Computed values

Electrons in the conduction band of trigonal Ba₃Si₆O₁₂N₂ in P3̄, No. 147 was studied in HSE06 + SOC, where its highest power factor normalised by the relaxation time at room temperature equals 2.9 ×10¹⁰ W/(m K² s), its highest power factor normalised by the relaxation time at 600 K equals 7.7 ×10¹⁰ W/(m K² s) and its highest power factor normalised by the relaxation time at 900 K equals 13 ×10¹⁰ W/(m K² s). Within r2SCAN + SOC, holes in Pb(OH)Br in Pnma is found to have a highest power factor normalised by the relaxation time at room temperature of 13 ×10¹⁰ W/(m K² s), a highest power factor normalised by the relaxation time at 600 K of 23 ×10¹⁰ W/(m K² s) and a highest power factor normalised by the relaxation time at 900 K of 29 ×10¹⁰ W/(m K² s). Electrons in the conduction band of orthorhombic RbCdBr₃ in Pnma, No. 62 was studied in HSE06 + SOC, where its highest power factor normalised by the relaxation time at room temperature equals 2.4 ×10¹⁰ W/(m K² s), its highest power factor normalised by the relaxation time at 600 K equals 6.4 ×10¹⁰ W/(m K² s) and its highest power factor normalised by the relaxation time at 900 K equals 11 ×10¹⁰ W/(m K² s). Within HSE06 + SOC, electrons in Cu2ZnGeSe2S2 in Fmm2 is found to have a (PF/τ)_max (300 K, abs(S) ≥ 100 μV/K) of 1.9 ×10¹⁰ W/(m K² s) and a (PF/τ)_max (600 K, abs(S) ≥ 100 μV/K) of 13 ×10¹⁰ W/(m K² s). Within HSE06 + SOC, electrons in the conduction band of trigonal Na₂BaMg(PO₄)₂ in P3̄, No. 147 is found to have a highest power factor normalised by the relaxation time at room temperature of 2.8 ×10¹⁰ W/(m K² s), a highest power factor normalised by the relaxation time at 600 K of 7.9 ×10¹⁰ W/(m K² s) and a highest power factor normalised by the relaxation time at 900 K of 14 ×10¹⁰ W/(m K² s). Electrons in the conduction band of monoclinic Cu₂HgGeSe₂S₂ in C2, No. 5 was studied in r2SCAN + SOC (remark: The undoped crystal's own electrons and holes change the coefficient by 10 μV/K or more up to 10¹⁸ per cm³ at 300 K, up to 10¹⁹ at 600 K and up to 10¹⁹ at 900 K, and the second set's often at heavier doping and lower temperature too. Those values hang on the gap, and on giving electrons and holes the same relaxation time. r2SCAN usually makes a gap too narrow. HSE06 gives these bands a gap of 0.74 eV), where its highest power factor normalised by the relaxation time at room temperature equals 2.7 ×10¹⁰ W/(m K² s), its highest power factor normalised by the relaxation time at 600 K equals 9.4 ×10¹⁰ W/(m K² s) and its highest power factor normalised by the relaxation time at 900 K equals 19 ×10¹⁰ W/(m K² s). Holes in Ti2TlC in P63/mmc was studied in HSE06 + SOC, where its highest power factor normalised by the relaxation time at room temperature equals 2.5 ×10¹⁰ W/(m K² s), its highest power factor normalised by the relaxation time at 600 K equals 9.9 ×10¹⁰ W/(m K² s) and its highest power factor normalised by the relaxation time at 900 K equals 19 ×10¹⁰ W/(m K² s). Free holes in 3R-WSe₂ was studied in r2SCAN + SOC (remark: The undoped crystal's own electrons and holes change the coefficient by 10 μV/K or more up to 10¹⁸ per cm³ at 900 K, and the second set's often at heavier doping and lower temperature too. Those values hang on the gap, and on giving electrons and holes the same relaxation time. r2SCAN usually makes a gap too narrow. HSE06 gives these bands a gap of 1.36 eV), where its (PF/τ)_max (300 K, abs(S) ≥ 100 μV/K) equals 8.7 ×10¹⁰ W/(m K² s). Within r2SCAN + SOC, electrons in Ba3Lu2O6 in I4/mmm is found to have a highest power factor normalised by the relaxation time at room temperature of 5.6 ×10¹⁰ W/(m K² s), a highest power factor normalised by the relaxation time at 600 K of 11 ×10¹⁰ W/(m K² s) and a highest power factor normalised by the relaxation time at 900 K of 16 ×10¹⁰ W/(m K² s). Within HSE06 + SOC, electrons in KAlSi3O8 in P-1 is found to have a highest power factor normalised by the relaxation time at room temperature of 3.0 ×10¹⁰ W/(m K² s), a highest power factor normalised by the relaxation time at 600 K of 8.3 ×10¹⁰ W/(m K² s) and a highest power factor normalised by the relaxation time at 900 K of 15 ×10¹⁰ W/(m K² s). Electrons in the conduction band of monoclinic Mg₇Si₈O₂₂(O₂) in C2/m, No. 12 was studied in r2SCAN + SOC (remark: The electrons are so heavy that they may hop rather than move in bands, which the calculation assumes), where its highest power factor normalised by the relaxation time at room temperature equals 1.6 ×10¹⁰ W/(m K² s), its highest power factor normalised by the relaxation time at 600 K equals 0.94 ×10¹⁰ W/(m K² s) and its highest power factor normalised by the relaxation time at 900 K equals 0.65 ×10¹⁰ W/(m K² s). Within HSE06 + SOC, free holes in monoclinic ordered Mg₀.₇₅Zn₀.₂₅O in Cm, No. 8 is found to have a highest power factor normalised by the relaxation time at room temperature of 19 ×10¹⁰ W/(m K² s), a highest power factor normalised by the relaxation time at 600 K of 38 ×10¹⁰ W/(m K² s) and a highest power factor normalised by the relaxation time at 900 K of 49 ×10¹⁰ W/(m K² s). Electrons in the conduction band of monoclinic K₃MoO₃(PO₄) in C2/m, No. 12 was studied in HSE06 + SOC (remark: The electrons are so heavy that they may hop rather than move in bands, which the calculation assumes), where its highest power factor normalised by the relaxation time at room temperature equals 6.1 ×10¹⁰ W/(m K² s), its highest power factor normalised by the relaxation time at 600 K equals 6.7 ×10¹⁰ W/(m K² s) and its highest power factor normalised by the relaxation time at 900 K equals 5.9 ×10¹⁰ W/(m K² s). Electrons in BaAu2SnSeS3 in P1 was studied in HSE06 + SOC, where its highest power factor normalised by the relaxation time at room temperature equals 6.0 ×10¹⁰ W/(m K² s), its highest power factor normalised by the relaxation time at 600 K equals 12 ×10¹⁰ W/(m K² s) and its highest power factor normalised by the relaxation time at 900 K equals 17 ×10¹⁰ W/(m K² s). Electrons in the conduction band of orthorhombic BaYAgSe₃ in Cmcm, No. 63 was studied in HSE06 + SOC, where its highest power factor normalised by the relaxation time at room temperature equals 3.9 ×10¹⁰ W/(m K² s), its highest power factor normalised by the relaxation time at 600 K equals 11 ×10¹⁰ W/(m K² s) and its highest power factor normalised by the relaxation time at 900 K equals 20 ×10¹⁰ W/(m K² s). Free holes in trigonal CaZn₂Sb₂ in P3̄m1, No. 164 was studied in r2SCAN + SOC (remark: The undoped crystal's own electrons and holes change the coefficient by 10 μV/K or more up to 10¹⁹ per cm³ at 300 K, up to 10¹⁹ at 600 K and up to 10²⁰ at 900 K, and the second set's often at heavier doping and lower temperature too. Those values, of which some even have their sign reversed, hang on the overlap, and on giving electrons and holes the same relaxation time. r2SCAN can close a real gap. HSE06 gives these bands a gap of 0.27 eV), where its highest power factor normalised by the relaxation time at room temperature equals 3.9 ×10¹⁰ W/(m K² s), its highest power factor normalised by the relaxation time at 600 K equals 9.6 ×10¹⁰ W/(m K² s) and its highest power factor normalised by the relaxation time at 900 K equals 16 ×10¹⁰ W/(m K² s). Electrons in the conduction band of monoclinic BiTe₂ in C2/m, No. 12 was studied in r2SCAN + SOC (remark: The undoped crystal's own electrons and holes change the coefficient by 10 μV/K or more up to 10¹⁸ per cm³ at 300 K, up to 10¹⁹ at 600 K and up to 10²⁰ at 900 K, and the second set's often at heavier doping and lower temperature too. Those values, of which some even have their sign reversed, hang on the gap, and on giving electrons and holes the same relaxation time. r2SCAN usually makes a gap too narrow. HSE06 gives these bands a gap of 0.15 eV), where its (PF/τ)_max (300 K, abs(S) ≥ 100 μV/K) equals 3.9 ×10¹⁰ W/(m K² s). Within HSE06 + SOC, electrons in the conduction band of orthorhombic SrMoO₄ in Cmcm, No. 63 is found to have a highest power factor normalised by the relaxation time at room temperature of 4.9 ×10¹⁰ W/(m K² s), a highest power factor normalised by the relaxation time at 600 K of 12 ×10¹⁰ W/(m K² s) and a highest power factor normalised by the relaxation time at 900 K of 19 ×10¹⁰ W/(m K² s). Electrons in the conduction band of tetragonal Zn₄BeS₅ in I4̄m2, No. 119 was studied in r2SCAN + SOC, where its highest power factor normalised by the relaxation time at room temperature equals 2.5 ×10¹⁰ W/(m K² s), its highest power factor normalised by the relaxation time at 600 K equals 9.6 ×10¹⁰ W/(m K² s) and its highest power factor normalised by the relaxation time at 900 K equals 21 ×10¹⁰ W/(m K² s). Within HSE06 + SOC, electrons in the conduction band of rhombohedral LiNbF₆ in R3̄, No. 148 (remark: The electrons are so heavy that they may hop rather than move in bands, which the calculation assumes) is found to have a highest power factor normalised by the relaxation time at room temperature of 4.9 ×10¹⁰ W/(m K² s), a highest power factor normalised by the relaxation time at 600 K of 3.3 ×10¹⁰ W/(m K² s) and a highest power factor normalised by the relaxation time at 900 K of 2.4 ×10¹⁰ W/(m K² s). Within HSE06 + SOC, electrons in the conduction band of orthorhombic ordered SnSe₀.₅S₀.₅ in Pmn2₁, No. 31 is found to have a highest power factor normalised by the relaxation time at room temperature of 14 ×10¹⁰ W/(m K² s), a highest power factor normalised by the relaxation time at 600 K of 43 ×10¹⁰ W/(m K² s) and a highest power factor normalised by the relaxation time at 900 K of 79 ×10¹⁰ W/(m K² s). Within HSE06 + SOC, electrons in MgBe2Te3 in Cc is found to have a highest power factor normalised by the relaxation time at room temperature of 7.0 ×10¹⁰ W/(m K² s), a highest power factor normalised by the relaxation time at 600 K of 22 ×10¹⁰ W/(m K² s) and a highest power factor normalised by the relaxation time at 900 K of 39 ×10¹⁰ W/(m K² s). Free holes in monoclinic ordered ZnTe₀.₅S₀.₅ in Cm, No. 8 was studied in r2SCAN + SOC, where its highest power factor normalised by the relaxation time at room temperature equals 11 ×10¹⁰ W/(m K² s), its highest power factor normalised by the relaxation time at 600 K equals 26 ×10¹⁰ W/(m K² s) and its highest power factor normalised by the relaxation time at 900 K equals 36 ×10¹⁰ W/(m K² s). Electrons in the conduction band of half-Heusler HfRhBi was studied in HSE06 + SOC, where its (PF/τ)_max (300 K, abs(S) ≥ 100 μV/K) equals 1.9 ×10¹⁰ W/(m K² s). Free holes in orthorhombic CuCoZrS₄ in Imma, No. 74 was studied in r2SCAN + SOC (remark: The undoped crystal's own electrons and holes change the coefficient by 10 μV/K or more up to 10¹⁸ per cm³ at 300 K, up to 10²⁰ at 600 K and up to 10²⁰ at 900 K, and the second set's often at heavier doping and lower temperature too. Those values, of which some even have their sign reversed, hang on the gap, and on giving electrons and holes the same relaxation time. r2SCAN usually makes a gap too narrow), where its highest power factor normalised by the relaxation time at room temperature equals 15 ×10¹⁰ W/(m K² s), its highest power factor normalised by the relaxation time at 600 K equals 33 ×10¹⁰ W/(m K² s) and its highest power factor normalised by the relaxation time at 900 K equals 43 ×10¹⁰ W/(m K² s). Electrons in the conduction band of monoclinic InSbS in Cm, No. 8 was studied in r2SCAN + SOC (remark: The undoped crystal's own electrons and holes change the coefficient by 10 μV/K or more up to 10¹⁸ per cm³ at 900 K, and the second set's often at heavier doping and lower temperature too. Those values hang on the gap, and on giving electrons and holes the same relaxation time. r2SCAN usually makes a gap too narrow. HSE06 gives these bands a gap of 1.22 eV), where its (PF/τ)_max (300 K, abs(S) ≥ 100 μV/K) equals 4.3 ×10¹⁰ W/(m K² s) and its (PF/τ)_max (600 K, abs(S) ≥ 100 μV/K) equals 25 ×10¹⁰ W/(m K² s). Within HSE06 + SOC, free holes in monoclinic InGa₂As₃ in Cc, No. 9 is found to have a highest power factor normalised by the relaxation time at room temperature of 7.5 ×10¹⁰ W/(m K² s), a highest power factor normalised by the relaxation time at 600 K of 27 ×10¹⁰ W/(m K² s) and a highest power factor normalised by the relaxation time at 900 K of 52 ×10¹⁰ W/(m K² s). Holes in CuSiAsS in R3m was studied in r2SCAN + SOC (remark: The undoped crystal's own electrons and holes change the coefficient by 10 μV/K or more up to 10¹⁹ per cm³ at 600 K and up to 10²⁰ at 900 K, and the second set's often at heavier doping and lower temperature too. Those values, of which some even have their sign reversed, hang on the gap, and on giving electrons and holes the same relaxation time. r2SCAN usually makes a gap too narrow. HSE06 gives these bands a gap of 0.99 eV), where its highest power factor normalised by the relaxation time at room temperature equals 10 ×10¹⁰ W/(m K² s), its highest power factor normalised by the relaxation time at 600 K equals 25 ×10¹⁰ W/(m K² s) and its highest power factor normalised by the relaxation time at 900 K equals 41 ×10¹⁰ W/(m K² s). Holes in BiCuS in P1 was studied in r2SCAN + SOC (remark: The undoped crystal's own electrons and holes change the coefficient by 10 μV/K or more up to 10²¹ per cm³ at 300 K, up to 10²¹ at 600 K and up to 10²¹ at 900 K, and the second set's often at heavier doping and lower temperature too. Those values, of which some even have their sign reversed, hang on the overlap, and on giving electrons and holes the same relaxation time. r2SCAN can close a real gap. HSE06 gives these bands no gap), where its highest power factor normalised by the relaxation time at room temperature equals 0.90 ×10¹⁰ W/(m K² s), its highest power factor normalised by the relaxation time at 600 K equals 3.6 ×10¹⁰ W/(m K² s) and its highest power factor normalised by the relaxation time at 900 K equals 5.7 ×10¹⁰ W/(m K² s). Free holes in monoclinic Ba₂GeTe₂Se₂ in P2₁/m, No. 11 was studied in r2SCAN + SOC (remark: The undoped crystal's own electrons and holes change the coefficient by 10 μV/K or more up to 10¹⁸ per cm³ at 900 K, and the second set's often at heavier doping and lower temperature too. Those values hang on the gap, and on giving electrons and holes the same relaxation time. r2SCAN usually makes a gap too narrow. HSE06 gives these bands a gap of 1.42 eV), where its highest power factor normalised by the relaxation time at room temperature equals 3.3 ×10¹⁰ W/(m K² s), its highest power factor normalised by the relaxation time at 600 K equals 8.4 ×10¹⁰ W/(m K² s) and its highest power factor normalised by the relaxation time at 900 K equals 13 ×10¹⁰ W/(m K² s). Free holes in double perovskite Ca₃TeO₆ was studied in r2SCAN + SOC, where its highest power factor normalised by the relaxation time at room temperature equals 18 ×10¹⁰ W/(m K² s), its highest power factor normalised by the relaxation time at 600 K equals 20 ×10¹⁰ W/(m K² s) and its highest power factor normalised by the relaxation time at 900 K equals 20 ×10¹⁰ W/(m K² s). Within HSE06 + SOC, electrons in ZrTiSe4 in P2/m is found to have a highest power factor normalised by the relaxation time at room temperature of 17 ×10¹⁰ W/(m K² s), a highest power factor normalised by the relaxation time at 600 K of 52 ×10¹⁰ W/(m K² s) and a highest power factor normalised by the relaxation time at 900 K of 84 ×10¹⁰ W/(m K² s).